Relaxed structures from a DFT study of Zr on Si's site at the Frank partial of interstitial type in Si (Fd-3m)

They can include metastable forms and reference structures, such as a clean host or a free molecule. Learned potentials proposed many of the starting structures, and made any amorphous part.

The defect in the dipole's cell (Si623Zr, charge +1, net moment 1 μB), relaxed in r2SCAN:
624
Lattice="20.0514 -20.3168 -0.0005 20.2121 20.3168 -0.0013 0 0 15.3992" pbc="T T T"
Si 25.352 -12.404 0.014
Si 25.367 -10.064 0.046
Si 18.648 -9.76 0.017
Si 14.118 -9.16 0.006
Si 20.898 -9.012 0.033
Si 14.137 -6.768 0.041
Si 27.803 2.974 0.018
Si 25.551 6.81 0.028
Si 18.797 9.017 0.032
Si 21.044 9.772 0.011
Si 14.338 12.387 0.02
Si 27.651 -9.545 0.086
Si 27.652 -7.168 0.093
Si 20.924 -6.661 0.066
Si 29.933 -6.668 0.071
Si 23.204 -5.974 0.081
Si 16.374 -5.898 0.062
Si 29.957 -4.31 0.099
Si 23.249 -3.596 0.113
Si 16.389 -3.518 0.109
Si 25.537 -2.888 0.128
Si 11.802 -2.811 0.117
Si 18.669 -2.738 0.114
Si 21.035 2.752 0.108
Si 23.309 3.54 0.095
Si 16.452 3.599 0.126
Si 23.324 5.921 0.051
Si 16.495 5.974 0.088
Si 9.776 6.552 0.122
Si 18.772 6.666 0.066
Si 12.042 7.127 0.106
Si 12.041 9.505 0.087
Si 14.323 10.043 0.051
Si 25.4 -0.46 0.154
Si 18.717 -0.366 0.176
Si 20.993 0.379 0.167
Si 14.166 2.888 0.156
Si 9.756 4.157 0.17
Si 14.178 0.469 0.269
Si 27.505 0.559 0.252
Si 11.915 -0.297 0.422
Si 8.295 -1.337 1.474
Si 6.006 -1.136 1.603
Si 31.318 1.354 1.616
Si 5.947 1.125 1.66
Si 33.611 1.121 1.707
Si 3.836 1.955 1.749
Si 22.077 18.349 1.743
Si 19.738 -19.149 1.768
Si 6.384 -4.761 1.843
Si 8.503 -3.631 1.841
Si 35.805 -1.95 1.794
Si 33.675 -1.138 1.756
Zr 29.255 -0.633 1.782
Si 37.803 1.98 1.758
Si 22.127 16.009 1.84
Si 19.929 19.157 1.77
Si 24.113 -16.063 1.874
Si 17.556 -15.995 1.853
Si 19.751 -15.203 1.865
Si 26.438 -13.258 1.939
Si 13.072 -13.199 1.877
Si 19.751 -12.872 1.902
Si 15.261 -12.229 1.896
Si 21.986 -12.147 1.919
Si 15.274 -9.87 1.928
Si 10.81 -9.563 1.895
Si 17.504 -9.016 1.945
Si 10.857 -7.185 1.889
Si 33.334 -4.754 1.913
Si 35.622 -4.257 1.881
Si 31.151 3.679 1.852
Si 6.358 4.735 1.897
Si 33.293 4.787 1.851
Si 28.834 7.234 1.891
Si 22.193 9.036 1.939
Si 28.885 9.611 1.891
Si 24.418 9.9 1.92
Si 17.705 12.148 1.919
Si 24.428 12.256 1.886
Si 19.937 12.882 1.898
Si 13.251 13.237 1.948
Si 26.612 13.231 1.867
Si 19.934 15.213 1.861
Si 28.739 -10.454 2.017
Si 22.01 -9.812 1.955
Si 24.286 -9.19 1.973
Si 31.004 -7.528 2.023
Si 24.313 -6.827 2
Si 17.525 -6.654 1.982
Si 26.592 -6.213 2.015
Si 12.981 -6.027 1.969
Si 19.79 -5.88 1.996
Si 26.67 -3.805 2.031
Si 12.971 -3.592 2.031
Si 19.826 -3.516 2.033
Si 29.009 -3.331 2.035
Si 22.118 -2.784 2.044
Si 15.234 -2.737 2.041
Si 24.474 2.757 2.023
Si 19.885 3.529 2.031
Si 26.72 3.648 2.018
Si 19.915 5.893 1.994
Si 26.71 6.08 1.96
Si 13.108 6.196 2.036
Si 22.175 6.674 1.974
Si 15.387 6.818 2.011
Si 8.692 7.485 2.032
Si 15.41 9.181 1.979
Si 17.684 9.813 1.955
Si 10.958 10.416 2.018
Si 22.148 -0.408 2.099
Si 17.578 0.42 2.109
Si 24.428 0.357 2.136
Si 17.598 2.796 2.053
Si 10.79 3.151 2.13
Si 13.07 3.791 2.072
Si 15.309 -0.343 2.167
Si 10.875 0.715 2.423
Si 8.821 -0.067 3.337
Si 5.027 -1.924 3.55
Si 7.145 1.595 3.581
Si 34.656 1.949 3.606
Si 20.749 -18.343 3.697
Si 32.471 -1.592 3.683
Si 2.871 -1.158 3.658
Si 36.834 -1.144 3.699
Si 30.844 0.202 3.68
Si 2.836 1.154 3.673
Si 36.808 1.17 3.675
Si 18.92 18.351 3.7
Si 20.826 -16.001 3.785
Si 23.043 -15.265 3.802
Si 16.462 -15.223 3.781
Si 23.075 -12.952 3.841
Si 16.431 -12.9 3.817
Si 18.645 -12.095 3.83
Si 11.958 -10.217 3.821
Si 9.708 -6.534 3.804
Si 5.179 -4.213 3.759
Si 9.728 -4.145 3.788
Si 32.247 -3.899 3.839
Si 7.44 3.879 3.819
Si 29.968 4.212 3.812
Si 34.501 4.241 3.769
Si 29.989 6.595 3.81
Si 32.127 7.738 3.808
Si 25.577 9.197 3.848
Si 27.738 10.262 3.818
Si 21.049 12.112 3.825
Si 27.784 12.625 3.796
Si 16.614 12.949 3.842
Si 23.26 12.925 3.808
Si 23.223 15.246 3.77
Si 16.645 15.263 3.806
Si 18.857 16.008 3.782
Si 25.355 -12.398 3.865
Si 25.371 -10.056 3.897
Si 18.654 -9.753 3.867
Si 27.655 -9.531 3.936
Si 14.121 -9.157 3.856
Si 20.905 -9.005 3.882
Si 27.654 -7.149 3.945
Si 14.139 -6.766 3.891
Si 20.938 -6.651 3.916
Si 23.221 -5.963 3.928
Si 16.376 -5.896 3.911
Si 27.928 2.881 3.946
Si 23.321 3.536 3.943
Si 23.328 5.918 3.901
Si 16.495 5.974 3.938
Si 18.773 6.667 3.916
Si 25.556 6.807 3.884
Si 18.798 9.017 3.882
Si 12.04 9.506 3.942
Si 21.044 9.772 3.861
Si 14.322 10.043 3.903
Si 14.338 12.386 3.873
Si 29.927 -6.61 3.976
Si 29.947 -4.23 4.008
Si 23.288 -3.582 3.954
Si 16.392 -3.517 3.958
Si 25.593 -2.88 3.963
Si 11.802 -2.811 3.967
Si 18.673 -2.738 3.961
Si 25.711 -0.457 4.013
Si 18.726 -0.367 4.022
Si 21.007 0.379 4.014
Si 21.044 2.751 3.956
Si 14.166 2.888 4.006
Si 16.453 3.599 3.975
Si 9.754 4.158 4.02
Si 9.775 6.553 3.972
Si 12.041 7.128 3.958
Si 28.092 0.38 4.125
Si 14.177 0.469 4.119
Si 11.914 -0.297 4.272
Si 8.291 -1.337 5.324
Si 6.003 -1.135 5.453
Si 5.942 1.126 5.511
Si 33.779 1.148 5.548
Si 31.527 1.468 5.518
Si 19.74 -19.146 5.62
Si 35.842 -1.96 5.621
Si 33.734 -1.116 5.579
Si 3.831 1.955 5.601
Si 37.806 1.984 5.614
Si 22.078 18.352 5.593
Si 19.93 19.159 5.62
Si 24.112 -16.063 5.724
Si 17.555 -15.991 5.702
Si 19.752 -15.201 5.714
Si 13.093 -13.177 5.732
Si 15.275 -12.214 5.748
Si 10.811 -9.564 5.746
Si 10.858 -7.186 5.739
Si 6.384 -4.761 5.692
Si 35.63 -4.26 5.731
Si 8.503 -3.631 5.69
Si 31.202 3.746 5.726
Si 6.357 4.736 5.747
Si 33.329 4.821 5.713
Si 28.836 7.233 5.746
Si 28.887 9.61 5.742
Si 24.429 12.255 5.736
Si 19.937 12.883 5.746
Si 26.612 13.231 5.717
Si 19.935 15.214 5.71
Si 22.126 16.012 5.688
Si 26.439 -13.256 5.789
Si 19.754 -12.87 5.752
Si 21.989 -12.143 5.768
Si 15.281 -9.86 5.779
Si 22.014 -9.807 5.805
Si 24.291 -9.181 5.823
Si 17.51 -9.009 5.795
Si 17.53 -6.648 5.831
Si 12.982 -6.028 5.819
Si 19.795 -5.875 5.843
Si 33.337 -4.745 5.763
Si 19.917 5.892 5.842
Si 26.719 6.068 5.809
Si 22.177 6.672 5.822
Si 22.194 9.034 5.788
Si 15.41 9.181 5.828
Si 17.683 9.814 5.804
Si 24.419 9.899 5.77
Si 17.705 12.149 5.769
Si 13.252 13.244 5.796
Si 28.739 -10.449 5.867
Si 31.006 -7.525 5.885
Si 24.318 -6.816 5.852
Si 26.6 -6.201 5.873
Si 26.65 -3.79 5.899
Si 12.972 -3.593 5.88
Si 19.837 -3.511 5.877
Si 28.927 -3.146 5.948
Si 22.134 -2.783 5.881
Si 15.235 -2.737 5.889
Si 22.199 -0.407 5.915
Si 24.502 0.349 5.927
Si 17.6 2.795 5.9
Si 24.493 2.751 5.864
Si 19.888 3.528 5.877
Si 26.738 3.633 5.862
Si 13.068 3.791 5.921
Si 13.107 6.197 5.886
Si 15.386 6.819 5.86
Si 8.691 7.489 5.881
Si 10.959 10.418 5.874
Si 15.312 -0.344 6.014
Si 17.581 0.419 5.953
Si 10.788 3.151 5.979
Si 28.866 -0.683 6.243
Si 10.871 0.715 6.272
Si 8.817 -0.067 7.187
Si 30.88 0.081 7.261
Si 5.024 -1.923 7.401
Si 7.141 1.595 7.431
Si 32.546 -1.588 7.5
Si 2.868 -1.157 7.511
Si 36.835 -1.146 7.547
Si 2.831 1.155 7.528
Si 36.839 1.168 7.548
Si 34.7 1.954 7.493
Si 20.743 -18.342 7.555
Si 20.824 -16 7.636
Si 16.472 -15.218 7.637
Si 5.179 -4.211 7.608
Si 9.727 -4.145 7.638
Si 34.518 4.245 7.632
Si 27.784 12.624 7.646
Si 23.222 15.249 7.617
Si 18.861 16.008 7.633
Si 18.922 18.35 7.55
Si 23.043 -15.264 7.652
Si 23.076 -12.95 7.691
Si 16.436 -12.897 7.67
Si 25.356 -12.395 7.714
Si 18.648 -12.093 7.682
Si 11.957 -10.22 7.673
Si 25.374 -10.051 7.747
Si 18.654 -9.753 7.717
Si 14.121 -9.157 7.706
Si 20.903 -9.007 7.732
Si 14.14 -6.766 7.741
Si 9.708 -6.534 7.654
Si 32.254 -3.88 7.68
Si 7.439 3.879 7.669
Si 29.957 4.199 7.665
Si 23.331 5.913 7.746
Si 29.983 6.585 7.666
Si 25.559 6.801 7.729
Si 32.124 7.734 7.659
Si 18.797 9.018 7.729
Si 25.578 9.193 7.696
Si 21.042 9.773 7.708
Si 27.738 10.261 7.668
Si 21.049 12.114 7.673
Si 14.338 12.389 7.72
Si 23.258 12.93 7.654
Si 16.616 12.95 7.693
Si 16.648 15.264 7.659
Si 27.659 -9.526 7.787
Si 27.658 -7.143 7.797
Si 20.931 -6.656 7.766
Si 29.922 -6.565 7.811
Si 23.211 -5.969 7.78
Si 16.377 -5.896 7.759
Si 29.941 -4.163 7.849
Si 23.26 -3.592 7.812
Si 16.394 -3.517 7.805
Si 25.547 -2.884 7.831
Si 11.801 -2.812 7.815
Si 18.676 -2.738 7.805
Si 21.029 0.376 7.839
Si 21.047 2.749 7.8
Si 27.899 2.843 7.8
Si 23.324 3.53 7.783
Si 16.45 3.598 7.821
Si 16.494 5.973 7.785
Si 9.775 6.553 7.821
Si 18.771 6.667 7.762
Si 12.041 7.127 7.809
Si 12.04 9.507 7.793
Si 14.322 10.045 7.752
Si 25.546 -0.46 7.928
Si 18.739 -0.367 7.859
Si 14.165 2.885 7.852
Si 9.754 4.157 7.869
Si 14.174 0.467 7.963
Si 11.912 -0.299 8.118
Si 27.798 0.318 8.096
Si 8.29 -1.336 9.174
Si 31.386 1.359 9.244
Si 6.001 -1.135 9.305
Si 33.741 -1.112 9.425
Si 5.94 1.125 9.363
Si 33.672 1.148 9.364
Si 22.074 18.35 9.447
Si 19.743 -19.148 9.487
Si 6.383 -4.759 9.542
Si 8.503 -3.63 9.54
Si 35.845 -1.952 9.477
Si 3.829 1.955 9.455
Si 37.811 1.981 9.489
Si 22.128 16.01 9.54
Si 19.925 19.158 9.476
Si 24.111 -16.063 9.574
Si 17.559 -15.993 9.558
Si 19.753 -15.202 9.567
Si 26.439 -13.255 9.638
Si 13.082 -13.198 9.58
Si 19.754 -12.871 9.604
Si 15.266 -12.225 9.597
Si 21.988 -12.145 9.619
Si 15.276 -9.868 9.628
Si 10.81 -9.565 9.596
Si 17.505 -9.015 9.645
Si 10.858 -7.187 9.588
Si 33.333 -4.743 9.604
Si 35.626 -4.253 9.579
Si 31.188 3.664 9.557
Si 6.357 4.737 9.597
Si 33.307 4.792 9.561
Si 28.833 7.231 9.597
Si 22.191 9.037 9.633
Si 28.885 9.608 9.594
Si 24.412 9.91 9.609
Si 17.707 12.148 9.618
Si 24.425 12.263 9.58
Si 19.939 12.882 9.597
Si 13.253 13.248 9.643
Si 26.611 13.233 9.565
Si 19.937 15.213 9.561
Si 28.74 -10.448 9.715
Si 22.012 -9.809 9.655
Si 24.288 -9.185 9.674
Si 31.002 -7.503 9.721
Si 24.311 -6.821 9.703
Si 17.524 -6.654 9.681
Si 26.591 -6.206 9.724
Si 12.981 -6.028 9.668
Si 19.787 -5.881 9.694
Si 12.972 -3.593 9.729
Si 19.821 -3.518 9.729
Si 22.11 -2.787 9.738
Si 15.234 -2.738 9.736
Si 17.595 2.794 9.745
Si 24.467 2.755 9.722
Si 19.88 3.529 9.718
Si 26.723 3.622 9.71
Si 19.912 5.893 9.687
Si 26.714 6.064 9.659
Si 13.11 6.19 9.732
Si 22.171 6.674 9.664
Si 15.388 6.816 9.708
Si 8.693 7.489 9.731
Si 15.412 9.179 9.676
Si 17.685 9.812 9.653
Si 10.956 10.432 9.715
Si 26.628 -3.797 9.751
Si 28.905 -3.158 9.812
Si 22.135 -0.41 9.788
Si 17.576 0.419 9.788
Si 24.402 0.358 9.822
Si 10.789 3.149 9.828
Si 13.071 3.787 9.769
Si 15.309 -0.344 9.855
Si 28.816 -0.713 10.116
Si 10.875 0.713 10.121
Si 8.822 -0.068 11.035
Si 30.842 0.061 11.089
Si 5.022 -1.924 11.253
Si 32.523 -1.597 11.332
Si 7.147 1.594 11.279
Si 34.613 1.933 11.326
Si 20.746 -18.344 11.416
Si 2.865 -1.159 11.364
Si 36.827 -1.146 11.406
Si 2.833 1.153 11.384
Si 36.776 1.167 11.394
Si 18.915 18.352 11.408
Si 20.826 -16.002 11.488
Si 23.043 -15.265 11.503
Si 16.46 -15.229 11.486
Si 23.075 -12.951 11.541
Si 16.427 -12.906 11.519
Si 18.641 -12.1 11.531
Si 11.956 -10.224 11.522
Si 9.708 -6.532 11.502
Si 5.179 -4.212 11.459
Si 9.728 -4.143 11.487
Si 32.247 -3.89 11.526
Si 7.44 3.878 11.517
Si 29.958 4.177 11.497
Si 34.501 4.23 11.479
Si 29.987 6.57 11.508
Si 32.122 7.728 11.505
Si 25.568 9.213 11.534
Si 27.735 10.267 11.515
Si 21.049 12.112 11.525
Si 27.783 12.629 11.495
Si 16.617 12.95 11.541
Si 23.259 12.926 11.506
Si 23.223 15.247 11.47
Si 16.648 15.264 11.503
Si 18.859 16.009 11.482
Si 25.355 -12.397 11.564
Si 25.372 -10.054 11.597
Si 18.649 -9.759 11.567
Si 27.658 -9.531 11.636
Si 14.118 -9.161 11.556
Si 20.898 -9.012 11.582
Si 27.655 -7.149 11.645
Si 14.136 -6.769 11.59
Si 20.924 -6.661 11.616
Si 23.203 -5.975 11.631
Si 16.372 -5.899 11.61
Si 21.022 2.753 11.648
Si 23.293 3.545 11.628
Si 23.316 5.926 11.593
Si 16.495 5.973 11.636
Si 18.773 6.665 11.613
Si 25.538 6.831 11.557
Si 18.798 9.016 11.58
Si 12.043 9.497 11.627
Si 21.044 9.771 11.559
Si 14.324 10.041 11.598
Si 14.341 12.384 11.564
Si 29.919 -6.575 11.66
Si 29.934 -4.172 11.704
Si 23.244 -3.599 11.663
Si 16.386 -3.52 11.656
Si 25.53 -2.891 11.682
Si 11.804 -2.811 11.665
Si 18.663 -2.741 11.658
Si 18.696 -0.369 11.709
Si 20.96 0.38 11.688
Si 14.167 2.886 11.703
Si 27.882 2.85 11.653
Si 16.453 3.597 11.672
Si 9.754 4.156 11.719
Si 9.776 6.551 11.67
Si 12.043 7.121 11.65
Si 25.505 -0.468 11.784
Si 14.182 0.467 11.814
Si 11.918 -0.298 11.969
Si 27.761 0.318 11.96
Si 8.294 -1.337 13.023
Si 31.317 1.34 13.094
Si 6.006 -1.136 13.153
Si 5.951 1.125 13.212
Si 33.617 1.136 13.234
Si 19.716 -19.149 13.333
Si 35.82 -1.954 13.33
Si 33.704 -1.124 13.272
Si 3.841 1.954 13.302
Si 37.774 1.977 13.331
Si 22.07 18.351 13.3
Si 19.919 19.157 13.331
Si 24.113 -16.064 13.424
Si 17.552 -15.997 13.406
Si 19.749 -15.206 13.416
Si 13.075 -13.205 13.429
Si 15.26 -12.231 13.446
Si 10.809 -9.563 13.443
Si 10.857 -7.186 13.437
Si 6.384 -4.76 13.392
Si 33.341 -4.758 13.443
Si 35.628 -4.259 13.425
Si 8.504 -3.631 13.39
Si 31.171 3.656 13.408
Si 6.358 4.734 13.446
Si 33.298 4.783 13.409
Si 28.831 7.235 13.432
Si 28.885 9.611 13.438
Si 24.428 12.256 13.435
Si 19.937 12.882 13.447
Si 26.611 13.232 13.416
Si 19.934 15.213 13.411
Si 22.125 16.01 13.391
Si 26.438 -13.259 13.488
Si 19.749 -12.874 13.453
Si 21.985 -12.148 13.469
Si 15.272 -9.873 13.478
Si 22.009 -9.812 13.504
Si 24.285 -9.189 13.523
Si 17.502 -9.019 13.495
Si 31.014 -7.554 13.543
Si 17.52 -6.658 13.531
Si 12.981 -6.028 13.519
Si 19.782 -5.885 13.544
Si 26.664 3.706 13.501
Si 19.913 5.893 13.542
Si 26.689 6.115 13.479
Si 22.172 6.675 13.522
Si 22.192 9.036 13.487
Si 15.411 9.181 13.527
Si 17.684 9.813 13.504
Si 24.417 9.901 13.466
Si 17.705 12.149 13.469
Si 13.256 13.233 13.487
Si 28.739 -10.457 13.564
Si 24.307 -6.825 13.552
Si 26.59 -6.217 13.573
Si 26.617 -3.806 13.598
Si 12.971 -3.593 13.581
Si 19.813 -3.522 13.58
Si 22.099 -2.791 13.589
Si 15.233 -2.738 13.59
Si 22.073 -0.413 13.616
Si 24.308 0.365 13.628
Si 17.595 2.795 13.601
Si 24.435 2.767 13.556
Si 19.881 3.529 13.578
Si 13.071 3.79 13.62
Si 13.109 6.195 13.583
Si 15.388 6.818 13.559
Si 8.691 7.483 13.58
Si 10.962 10.398 13.55
Si 28.901 -3.188 13.676
Si 15.309 -0.343 13.715
Si 17.575 0.42 13.655
Si 10.791 3.15 13.678
Si 28.754 -0.719 14.005
Si 10.878 0.714 13.971
Si 8.825 -0.069 14.885
Si 30.849 0.009 14.976
Si 5.028 -1.925 15.1
Si 7.151 1.594 15.13
Si 20.75 -18.344 15.248
Si 32.529 -1.648 15.21
Si 2.872 -1.159 15.209
Si 2.837 1.153 15.223
Si 36.755 1.165 15.247
Si 34.583 1.93 15.185
Si 20.825 -16.003 15.336
Si 16.458 -15.231 15.335
Si 5.179 -4.213 15.308
Si 9.728 -4.144 15.338
Si 36.804 -1.149 15.261
Si 29.937 4.195 15.334
Si 34.498 4.228 15.326
Si 27.784 12.625 15.345
Si 23.223 15.246 15.319
Si 18.855 16.009 15.333
Si 18.899 18.353 15.26
Si 23.042 -15.267 15.352
Si 23.072 -12.955 15.39
Si 16.425 -12.907 15.368
Si 18.639 -12.101 15.381
Si 11.955 -10.22 15.37
Si 9.708 -6.533 15.353
Si 32.251 -3.94 15.371
Si 7.442 3.879 15.368
Si 29.979 6.586 15.354
Si 32.119 7.733 15.352
Si 25.574 9.199 15.396
Si 27.737 10.262 15.365
Si 21.049 12.112 15.375
Si 23.26 12.925 15.357
Si 16.614 12.951 15.393
Si 16.643 15.265 15.356
